Computed values

## MgCoZn12 (C2/m), (100) surface, 10.4 Å film
DFT-PBEsol results
work function Φ: 4.25 eV

## Ta2MoCo (P4/mmm), (110) surface, 6.7 Å film
DFT (r2SCAN) results
work function Φ: 4.62 eV

## (110) BaPt₂Sb₂ surface (C2/m), film thickness 4.8 Å
vdW-DF2 results
work function Φ: 3.54 eV

## (010) TaNb₂Mo₃ surface (Amm2), film thickness 6.4 Å
HSEsol results
work function Φ: 3.72 eV

## TaRuCoZn (F-43m), (110) surface, 4.2 Å film
BLYP results
work function Φ: 4.09 eV

## (010) Ta₅Ru surface (Cmmm), film thickness 13.7 Å
DFT (LDA) results
work function Φ: 4.55 eV

## Sc₃In₂Se₆, (010)-oriented film, thickness t ≈ 12 Å (ordered-cell indices), Al substitution at the outermost In sites
DFT-PBEsol results
work function Φ: 5.07 eV

## (100) HfRuPdGa surface (I4̄m2), film thickness 4.2 Å
r2SCAN+rVV10 results
work function Φ: 4.11 eV